First-principles data

Within AM05, CsRbCdZn2O4 [Cm] (remark: doubtful: it includes the strain energy of another functional's geometry) is found to have a ΔH_f of -1.2 eV/atom.
Within PBEsol+D3(BJ), Al3AsSb2 [I-4m2] is found to have a ΔH_f of -0.1 eV/atom.
the hafnium vanadium carbide HfV3C4 [Pm-3m] was studied in PET-OMAD-S (machine-learned potential), where its ΔH_f equals -0.5 eV/atom.
Within SevenNet-l3i5 (machine-learned potential), SrRuRhP2 [I-4m2] is found to have a ΔH_f of -1.0 eV/atom.
Within DFT (PBEsol), Au5Sn2 [P4/mmm] is found to have a ΔH_f of 0.0 eV/atom.
Within WC, In4GaP3As2 [Imm2] (remark: doubtful: it includes the strain energy of another functional's geometry) is found to have a ΔH_f of -0.2 eV/atom.
Within DFT (PBEsol), the W-Mo-Ir-Pt compound W2Mo2Ir3Pt [Cmm2] is found to have a ΔH_f of -0.3 eV/atom.
Within SevenNet-l3i5+D3(BJ) (machine-learned potential), LaFClI [R3m] is found to have a ΔH_f of -2.9 eV/atom.
Within hybrid DFT (HSE06), Zn3NCl2I [Pm] (remark: doubtful: it includes the strain energy of another functional's geometry) is found to have a ΔH_f of -0.7 eV/atom.
ZnBiI [Cmcm] was studied in DFT-LDA, where its ΔH_f equals -0.4 eV/atom.
Within MACE-MPA-0 (machine-learned potential), the magnesium manganese phosphide MgMnP [P4/nmm] is found to have a ΔH_f of -0.5 eV/atom.
XeCl2 [I4/mmm] was studied in r2SCAN+D3(BJ), where its ΔH_f equals -0.1 eV/atom.